We ran transition-state theory on rev-vdW-DF2//r²SCAN+rVV10 on the reaction Ru(dmbd)(CO)3 → C9H9O3Ru* + H* (by C-H scission; Ru(dmbd)(CO)3 = tricarbonyl(2,3-dimethylbutadiene)ruthenium) on pristine Ru(0001) (10 Pa gas pressure, 1.01 nm² cell) (remark: this method missed its lab check on sticking probabilities; other bonds change too; with estimated vibrations) and found that its common logarithm of the net per-site reaction rate in s⁻¹ at 150 °C, competition from other reactions ignored is 4.2, its common logarithm of the net per-site reaction rate in s⁻¹ at 250 °C, competition from other reactions ignored is 4.1, its common logarithm of the net per-site reaction rate in s⁻¹ at 350 °C, competition from other reactions ignored is 4.1 and its common logarithm of the net per-site reaction rate in s⁻¹ at 450 °C, competition from other reactions ignored is 4.1. We ran HSE06 on r²SCAN+rVV10 geometries on a 5-layer stack of BN in Ab Ba Cb Bc Cb stacking (stacking sequence read from the bottom up, capital letters denote anions) (remark: not checked against measurements) and found that its atom-averaged electrostatic potential of layer 2 minus that of layer 1 (counting from the bottom) is 18.8 mV, its atom-averaged electrostatic potential of layer 3 minus that of layer 2 (counting from the bottom) is -113.3 mV, its atom-averaged electrostatic potential of layer 4 minus that of layer 3 (counting from the bottom) is -2.1 mV and its atom-averaged electrostatic potential of layer 5 minus that of layer 4 (counting from the bottom) is -21.6 mV. We ran HSE06 on a vacancy of O in monoclinic HfO2 in P21/c (charge -1, spin 1/2, on the O site with 4 Hf at a mean 2.20 Å, about C1 symmetry, nucleus: O with 3 Hf at 2.02 to 2.10 Å, 2.08 Å from the atom with the most spin) and found that its a_iso(¹⁷O) is -3.65 MHz, its anisotropic ¹⁷O hyperfine coupling constant b (A∥ = a + 2b) is -3.03 MHz, its eQV_zz/h at the ¹⁷O nucleus is 1.04 MHz, its EFG asymmetry parameter η is 0.50, its N↑ − N↓ in the atom's Voronoi cell is 0.050 electrons and its local p-channel spin population (PAW-sphere projection) is 0.010 electrons. When an O atom (bonded to 1 In, 1 Ga and 1 Zn at 1.84 to 2.07 Å) (the lower in coupling of 2 such) in amorphous oxide with a metal composition of In:Ga:Zn = 1:4:1 (defect-free, melt-quenched sample 1) is calculated with LAK on r²SCAN geometries (remark: such values missed their lab check; a learned potential made the glass), the ¹⁷O C_Q is 2.95 MHz. When an O atom (bonded to 2 Ga and 2 Zn at 1.87 to 2.08 Å) in amorphous oxide with a metal composition of In:Ga:Zn = 1:1:4 (defect-free, melt-quenched sample 2) is calculated with HSE06 on r²SCAN geometries (remark: such values missed their lab check; a learned potential made the glass), the ¹⁷O C_Q is -2.42 MHz. When an O atom (bonded to 2 Ga and 1 Zn; 2.85 Å from the defect) at an O vacancy holding one H (charge -1; as H on metal; the missing O was bonded to 2 In and 1 Ga; nearest metals In at 1.9 Å, In at 2.1 Å, Ga at 2.9 Å, In at 3.1 Å and Ga at 3.2 Å) in amorphous oxide with a metal composition of In:Ga:Zn = 4:2:3 is calculated with r2SCAN (remark: not checked against measurements; a learned potential made the glass; it may ionize in a larger cell; metals trap two of the electrons, and in HSE06 such forms are almost never as stable as charge +1; includes a lasting rearrangement of the glass; without the cell's charged background, about 0.2 eV higher per unit of positive charge; with the core hole its sign may differ), the initial-state contribution to the O 1s binding energy shift from the average over O atoms in the defect-free film is -0.29 eV and the initial-state contribution to the O 1s binding energy shift, referenced to the same atom with no defect present is -0.17 eV. When Cu3Au-type TaIr₃ is calculated with TASK (remark: not checked against measurements), the ρλ at constant λ is 13.7 ×10⁻¹⁶ Ω m². When MoCl5 adsorbed on a full inhibitor layer of pinacolborane (bound by HBpin + H* → BC6H12O2* + H2; 2.8 per nm²) on OH-terminated amorphous SiO₂ (4.1 OH nm⁻²) (10 Pa gas pressure, 1.45 nm² cell) is calculated with transition-state theory on r²SCAN+rVV10 (remark: not checked against measurements; one patch of a glass that a learned potential made; the reference layer relaxed to a lower form; the slab has a lower form; with estimated vibrations), the log10 θ_mol,eq (fractional, non-reactive) at 400 °C is -8.9. When a Cu antisite on the Al site (Cu_Al) in CuAl in C2/m (Al sublattice 4i, first neighbor Cu, first-neighbor distance 2.43 Å, cell choice β = 125°) is calculated with r²SCAN + dilute-defect thermodynamics (remark: not checked against measurements), the effective E_f of the defect in stoichiometric material at low T is 0.79 eV. We ran DD-PBE0 on HSE06 geometries on a vacancy on the N sublattice (V_N) in AlN (aluminium nitride) (-2 charge state, S = 1/2, symmetry close to Cs) and found that its total net spin on aluminum atoms is 0.72 electrons and its total net spin on nitrogen atoms is 0.28 electrons. We ran PBEsol on randomly distributed substitutional Cl on Ru sites in RuAl (ruthenium monoaluminide) in Pm-3m (Ru-site fraction 6%, overall site fraction 2.8/100) and found that its ρ_calc is 7.70 g/cm³ and its ΔV/V_0 vs. the defect-free crystal with equal site count (uncertainty ≥ 0.5 percentage points) is 1.6 %. When V_Cu-mediated Zr_Cu diffusion in Cu (copper) (path: the lowest for long-range travel) is calculated with r2SCAN (remark: the same calculation in PBEsol missed its lab check), the lowest principal value of the elastic dipole difference, saddle point minus orientation-averaged ground state (positive = expansive) is -1.6 eV, the middle eigenvalue of ΔP = P_saddle − ⟨P_ground state⟩, with ⟨ ⟩ the average over orientations (positive for lattice expansion) is 2.9 eV and the maximum eigenvalue of the elastic dipole difference P_saddle − ⟨P_gs⟩, with ⟨ ⟩ the average over orientations (positive = expansive) is 6.8 eV.